Computed values

Task: estimate the r2SCAN+rVV10 result for one He atom in a-SiO$_2$ (at the bottleneck of one simulation cell, within a ring of 6 Si and 6 O, centered 2.31 Å from the nearest atom of the unperturbed glass, shortest contact He···O 2.47 Å) (remark: not checked against measurements; a learned potential made the glass).
Answer: percolation barrier for permeation through the glass, measured from the free gas 0.14 eV, overall diffusion barrier along the optimal minimum-energy path (MEP) through the glass, referenced to the lowest-energy site 0.19 eV and zero-point contribution to the permeation barrier 0.04 eV

Task: estimate the r2SCAN on r2SCAN+rVV10 geometries result for one Ne atom in porous carbon-doped oxide (SiCOH) with a methyl-to-silicon ratio of 2:3 (Si$_{27}$C$_{18}$O$_{45}$H$_{54}$ supercell) (remark: not checked against measurements; the glass is a bond-switching model; in some cells what the saddle joins is unconfirmed, or a lower path may be missing, or the top is approximate, as no saddle converged).
Answer: overall permeation barrier along the optimal minimum-energy path (MEP) through the glass, referenced to the isolated gas species (5-cell median) -0.02 eV and migration barrier from the lowest-energy site to the highest saddle point on the most favorable path through the glass, median across 5 simulation cells 0.03 eV

Task: estimate the PBE0-D3(BJ) on r2SCAN+rVV10 geometries result for one Kr atom in a-Si$_2$N$_2$O (in one cell's bottleneck window, ringed by 6 Si, 3 N and 3 O, centered 1.46 Å from the nearest glass atom before guest insertion, minimum Kr–Si separation 2.24 Å) (remark: not checked against measurements; a learned potential made the glass; bonds of the glass change).
Answer: percolation barrier for permeation through the glass, measured from the free gas 7.41 eV

Task: estimate the r2SCAN on r2SCAN+rVV10 geometries result for one He atom in amorphous Si3N4 (at one cell's bottleneck, in a ring of 4 Si and 4 N atoms, centred 1.75 Å from the nearest atom of the undisturbed glass, closest contact He to N 1.98 Å) (remark: not checked against measurements; a learned potential made the glass).
Answer: percolation barrier for permeation through the glass, measured from the free gas 2.24 eV and overall diffusion barrier along the optimal minimum-energy path (MEP) through the glass, referenced to the lowest-energy site 2.10 eV

Q: What does r2SCAN on r2SCAN+rVV10 geometries give for one CH4 molecule in hydrogenated amorphous silicon, with 10% H (modelled as H12Si108) (at one cell's bottleneck, in a ring of 9 Si atoms, centred 1.64 Å from the nearest atom of the undisturbed glass, closest contact H to H 1.96 Å) (remark: not checked against measurements; a learned potential made the glass; bonds of the glass change; a lower path may be missing)?
A: The percolation barrier for permeation through the glass, measured from the free gas is 6.22 eV and the overall diffusion barrier along the optimal minimum-energy path (MEP) through the glass, referenced to the lowest-energy site is 5.89 eV.

Task: estimate the r2SCAN+rVV10 result for one H2O molecule in hydrogenated amorphous SiCN with 21 atomic percent hydrogen (simulated as Si$_{46}$N$_{32}$C$_{26}$H$_{28}$) (site: one cell's bottleneck, ring: 9 Si, 4 C, 5 N, center to nearest atom of undisturbed glass: 1.42 Å, shortest contact: H–H 1.71 Å) (remark: not checked against measurements; the glass is a bond-switching model; for the intact gas, which may also react with the glass).
Answer: percolation barrier for permeation through the glass, measured from the free gas 1.28 eV, overall diffusion barrier along the optimal minimum-energy path (MEP) through the glass, referenced to the lowest-energy site 2.00 eV and zero-point contribution to the permeation barrier 0.11 eV

Q: What does r2SCAN+rVV10 give for one He atom in phosphosilicate glass (PSG) with P:Si = 1:8 (Si$_{32}$P$_4$O$_{74}$ model) (in the ring of 12 Si, 1 P and 13 O forming one cell's limiting constriction, whose centre lies 2.22 Å from the nearest atom of the undistorted network, shortest contact 2.33 Å for He···O) (remark: not checked against measurements; the glass is a bond-switching model)?
A: The percolation barrier for permeation through the glass, measured from the free gas is 0.20 eV, the overall diffusion barrier along the optimal minimum-energy path (MEP) through the glass, referenced to the lowest-energy site is 0.24 eV and the zero-point contribution to the permeation barrier is 0.04 eV.

Q: What does r2SCAN+rVV10 give for one Ar atom in hydrogenated amorphous silicon carbide (a-SiC:H, 42 at.% H, Si$_{40}$C$_{44}$H$_{60}$ cell) (closest guest–host pair Ar···H at 2.23 Å, in one cell's bottleneck centred 0.98 Å from the nearest atom of the glass without the guest) (remark: not checked against measurements; the glass is a bond-switching model; the top is approximate, as no saddle converged)?
A: The percolation barrier for permeation through the glass, measured from the free gas is 2.52 eV, the overall diffusion barrier along the optimal minimum-energy path (MEP) through the glass, referenced to the lowest-energy site is 2.51 eV and the zero-point contribution to the permeation barrier is 0.03 eV.

Task: estimate the rev-vdW-DF2 on r2SCAN+rVV10 geometries result for one Xe atom in hydrogenated amorphous SiCN with 39 atomic percent hydrogen (simulated as Si$_{36}$N$_{22}$C$_{28}$H$_{54}$) (closest guest–host pair Xe···H at 2.59 Å, in one cell's bottleneck centred 0.98 Å from the nearest atom of the glass without the guest) (remark: not checked against measurements; the glass is a bond-switching model).
Answer: percolation barrier for permeation through the glass, measured from the free gas 1.38 eV and overall diffusion barrier along the optimal minimum-energy path (MEP) through the glass, referenced to the lowest-energy site 1.41 eV

Q: What does PBE0-D3(BJ) on r2SCAN+rVV10 geometries give for one H2O molecule in a-SiOC (9 at.% C, H-free, Si$_{42}$C$_{10}$O$_{64}$ supercell) (remark: not checked against measurements; the glass is a bond-switching model; for the intact gas, which may also react with the glass; in some cells the gas only turns or shifts at the saddle, or the top is approximate, as no saddle converged)?
A: The overall permeation barrier along the optimal minimum-energy path (MEP) through the glass, referenced to the isolated gas species (5-cell median) is 0.02 eV and the migration barrier from the lowest-energy site to the highest saddle point on the most favorable path through the glass, median across 5 simulation cells is 0.77 eV.

Task: estimate the PBE0-D3(BJ) on r2SCAN+rVV10 geometries result for one Ne atom in methyl-terminated OSG (SiCOH) with Me/Si ≈ 0.33 (Si$_{30}$C$_{10}$O$_{55}$H$_{30}$ cell) (remark: not checked against measurements; the glass is a bond-switching model).
Answer: overall permeation barrier along the optimal minimum-energy path (MEP) through the glass, referenced to the isolated gas species (5-cell median) 0.23 eV and migration barrier from the lowest-energy site to the highest saddle point on the most favorable path through the glass, median across 5 simulation cells 0.30 eV

Q: What does r2SCAN on r2SCAN+rVV10 geometries give for one He atom in BPSG with an atomic ratio B:P:Si = 3:2:14 (modeled as Si$_{28}$B$_6$P$_4$O$_{75}$) (at the bottleneck of one simulation cell, in a ring of 5 Si, 1 B, 1 P and 7 O atoms, centered 2.16 Å from the nearest atom of the unperturbed glass, shortest contact He–O 2.31 Å) (remark: not checked against measurements; the glass is a bond-switching model)?
A: The percolation barrier for permeation through the glass, measured from the free gas is 0.22 eV and the overall diffusion barrier along the optimal minimum-energy path (MEP) through the glass, referenced to the lowest-energy site is 0.22 eV.

Task: estimate the PBE0-D3(BJ) on r2SCAN+rVV10 geometries result for one HCl molecule in amorphous SiO$_2$ with one OH group per six Si atoms (Si$_{36}$O$_{75}$H$_6$ model) (at the bottleneck of one simulation cell, within a ring of 10 Si and 10 O, centered 0.68 Å from the nearest atom of the unperturbed glass, shortest contact H···O 1.56 Å) (remark: not checked against measurements; the glass is a bond-switching model; the top is approximate, as no saddle converged).
Answer: percolation barrier for permeation through the glass, measured from the free gas 1.74 eV and overall diffusion barrier along the optimal minimum-energy path (MEP) through the glass, referenced to the lowest-energy site 2.17 eV

Task: estimate the rev-vdW-DF2 on r2SCAN+rVV10 geometries result for one N2 molecule in a-HfSiO$_4$ (remark: not checked against measurements; a learned potential made the glass; in some cells what the saddle joins is unconfirmed, or the top is approximate, as no saddle converged).
Answer: overall permeation barrier along the optimal minimum-energy path (MEP) through the glass, referenced to the isolated gas species (5-cell median) 1.90 eV and migration barrier from the lowest-energy site to the highest saddle point on the most favorable path through the glass, median across 5 simulation cells 1.82 eV

Task: estimate the r2SCAN on r2SCAN+rVV10 geometries result for one CO2 molecule in hydrogenated a-C containing 36 atom % H (C$_{96}$H$_{54}$ supercell) (at the diffusion bottleneck of one model cell, within a ring of 24 carbon atoms, centred 2.03 Å from the nearest atom of the undistorted glass, with a closest contact of 1.91 Å between O and H) (remark: not checked against measurements; the glass is a bond-switching model; for the intact gas, which may also react with the glass).
Answer: percolation barrier for permeation through the glass, measured from the free gas 1.21 eV and overall diffusion barrier along the optimal minimum-energy path (MEP) through the glass, referenced to the lowest-energy site 1.34 eV

Task: estimate the r2SCAN on r2SCAN+rVV10 geometries result for one N2 molecule in a-Ta$_2$O$_5$ (at the bottleneck of one simulation cell, within a ring of 5 Ta and 5 O, centered 1.31 Å from the nearest atom of the unperturbed glass, shortest contact N···O 2.41 Å) (remark: not checked against measurements; a learned potential made the glass; bonds of the glass change).
Answer: percolation barrier for permeation through the glass, measured from the free gas 3.71 eV and overall diffusion barrier along the optimal minimum-energy path (MEP) through the glass, referenced to the lowest-energy site 3.77 eV

Q: What does r2SCAN+rVV10 give for one N2 molecule in Si$_{22}$C$_{22}$O$_{33}$H$_{66}$ supercell representing low-k OSG (SiCOH) with one terminal methyl per Si (closest guest–host pair N···H at 2.46 Å, in one cell's bottleneck centred 1.81 Å from the nearest atom of the glass without the guest) (remark: not checked against measurements; the glass is a bond-switching model; one of the path's saddles is unconfirmed, so the barrier may be too low)?
A: The percolation barrier for permeation through the glass, measured from the free gas is 0.17 eV, the overall diffusion barrier along the optimal minimum-energy path (MEP) through the glass, referenced to the lowest-energy site is 0.39 eV and the zero-point contribution to the permeation barrier is 0.04 eV.

Task: estimate the r2SCAN on r2SCAN+rVV10 geometries result for one Ne atom in amorphous SiOCN with 11 at.% H (Si$_{40}$O$_{40}$N$_{18}$C$_{10}$H$_{14}$ model) (in the ring of 7 Si, 2 N and 5 O forming one cell's limiting constriction, whose centre lies 1.73 Å from the nearest atom of the undistorted network, shortest contact 2.31 Å for Ne···O) (remark: not checked against measurements; the glass is a bond-switching model).
Answer: percolation barrier for permeation through the glass, measured from the free gas 1.13 eV and overall diffusion barrier along the optimal minimum-energy path (MEP) through the glass, referenced to the lowest-energy site 1.18 eV

Task: estimate the PBE0-D3(BJ) on r2SCAN+rVV10 geometries result for one N2 molecule in amorphous SiBCN with 8% H (modelled as Si28B24N54C8H10) (at one cell's bottleneck, in a ring of 8 Si, 3 B and 11 N atoms, centred 1.91 Å from the nearest atom of the undisturbed glass, closest contact N to H 2.21 Å) (remark: not checked against measurements; the glass is a bond-switching model; for the intact gas, which may also react with the glass).
Answer: percolation barrier for permeation through the glass, measured from the free gas 1.13 eV

Task: estimate the r2SCAN+rVV10 result for one CH4 molecule in organosilicate glass (SiCOH) with CH2 as a quarter of its bridges (modelled as Si32C16O48H32) (at one cell's bottleneck, in a ring of 8 Si, 3 C and 5 O atoms, centred 1.76 Å from the nearest atom of the undisturbed glass, closest contact H to H 1.90 Å) (remark: not checked against measurements; the glass is a bond-switching model).
Answer: percolation barrier for permeation through the glass, measured from the free gas 0.74 eV, overall diffusion barrier along the optimal minimum-energy path (MEP) through the glass, referenced to the lowest-energy site 1.02 eV and zero-point contribution to the permeation barrier 0.10 eV

Task: estimate the rev-vdW-DF2 on r2SCAN+rVV10 geometries result for one Ar atom in a-Si$_4$O$_5$N$_2$ (in the ring of 7 Si, 3 N and 4 O forming one cell's limiting constriction, whose centre lies 2.15 Å from the nearest atom of the undistorted network, shortest contact 2.57 Å for Ar···O) (remark: not checked against measurements; a learned potential made the glass).
Answer: percolation barrier for permeation through the glass, measured from the free gas 1.49 eV and overall diffusion barrier along the optimal minimum-energy path (MEP) through the glass, referenced to the lowest-energy site 1.52 eV

Q: What does PBE0-D3(BJ) on r2SCAN+rVV10 geometries give for one N2 molecule in amorphous Si$_{44}$N$_{62}$H$_{26}$ (a model of SiN:H at 20 at.% H concentration) (at the limiting constriction of one model cell, a ring with 6 Si and 6 N, centered 1.52 Å from the closest atom of the gas-free glass, tightest contact N–H at 2.03 Å) (remark: not checked against measurements; the glass is a bond-switching model; for the intact gas, which may also react with the glass)?
A: The percolation barrier for permeation through the glass, measured from the free gas is 3.24 eV and the overall diffusion barrier along the optimal minimum-energy path (MEP) through the glass, referenced to the lowest-energy site is 2.96 eV.

Q: What does PBE0-D3(BJ) on r2SCAN+rVV10 geometries give for one H2 molecule in a-InGaZnO$_4$ (at the bottleneck of one simulation cell, in a ring of 2 Ga, 1 In, 2 Zn and 5 O atoms, centered 1.55 Å from the nearest atom of the unperturbed glass, shortest contact H–O 1.86 Å) (remark: not checked against measurements; a learned potential made the glass; bonds of the glass change; for the intact gas, which may also react with the glass)?
A: The percolation barrier for permeation through the glass, measured from the free gas is 1.76 eV.